harmonic transition-state theory on rev-vdW-DF2 gives the reaction Ta(CH3)3Cl2* + H* → Ta(CH3)2Cl2* + CH4* on Al-terminated Al3Ta(110) (remark: this method missed its lab check on barriers; an adsorbed state has a lower form, perhaps behind a barrier; a lower minimum lies just before the saddle) a lg(k_f/s⁻¹) at 200 °C, site-normalised, unit coverages of 8.2, a lg(k_f/s⁻¹) at 300 °C, site-normalised, unit coverages of 8.5 and a lg(k_f/s⁻¹) at 400 °C, site-normalised, unit coverages of 8.8.

harmonic transition-state theory on RPBE//rev-vdW-DF2 gives the reaction Ru(C2H5)* + O* → Ru(CH3CH)* + OH* on Ru(10-15) a lg(k_f/s⁻¹) at 200 °C, site-normalised, unit coverages of -0.1, a lg(k_f/s⁻¹) at 300 °C, site-normalised, unit coverages of 2.2, a lg(k_f/s⁻¹) at 400 °C, site-normalised, unit coverages of 3.7 and a log10 of the site-normalized backward rate constant in s⁻¹ at unit coverages, 300 °C of 1.9.